First-principles data

When monoclinic Cd3Zn2Se4Te (Cm) (at 2 gigapascals) is calculated with r2SCAN (remark: without LO-TO splitting), the highest optical phonon frequency at Γ is 225 cm^-1.

We ran r2SCAN on Ti2InB2 (Cmmm) and found that its heat of formation is -0.70 eV atom⁻¹.

When orthorhombic Cs4K2Rb2SeS3 (Fmm2) is calculated with PBEsol, the theoretical VBM–CBM gap is 1.90 eV.

We ran HSE06 on orthorhombic WRuCoNi (Pmmm) (+2% (001) biaxial strain) and found that its volume per atom is 12.9 Å³ per atom.

When trigonal Mn8SeTe7 (P3m1) is calculated with r2SCAN (remark: not the ground state), the density is 4.639 g/cm3, the ⟨dNN⟩ is 2.720 Å, the lattice parameter a is 4.472 Å, the unit-cell parameter c is 29.18 Å and the average distance from the Mn site to its 4 nearest neighbors is 2.739 Å.

We ran PBEsol on tetragonal Pt2AgCu (P4mm) and found that its B0 is 203 GPa.

We ran PBEsol on rhombohedral Cu2CrBr6 (R-3) (using the Cu2MoBr6 cell parameters) and found that its total magnetic moment per atom is 0.36 μB per atom.

We ran PBEsol on triclinic CsSeO4 (P-1) and found that its volume per atom is 20.3 Å³ per atom.

When YNi3Al2 (Cmmm) is calculated with r2SCAN, the density of states within about 0.2 eV of the Fermi energy is 0.718 states/eV per atom, the orientationally averaged unscreened plasma frequency is 5.167 eV and the directionally averaged resistivity–mean free path product is 9.234 10⁻¹⁶ Ω m².

When trigonal SbSeCl (P3m1) is calculated with r2SCAN+D3(BJ), the theoretical VBM–CBM gap is 1.15 eV.

When rhombohedral CdZn4Se4Te (R3m) (at 0.5 gigapascals) is calculated with r2SCAN (remark: without LO-TO splitting), the highest optical phonon frequency at Γ is 235 cm^-1.

When Hf4VRu (P4/mmm) is calculated with r2SCAN (remark: not the ground state), the density of states within about 0.2 eV of the Fermi energy is 0.833 states/eV per atom, the near-EF spin polarization is -9.97 %, the largest atomic spin magnetic moment is 2.337 μB, the orientationally averaged unscreened plasma frequency is 3.873 eV, the intraband plasma frequency ωp (E ∥ ab) is 4.378 eV and the c-axis Drude plasma frequency is 2.584 eV.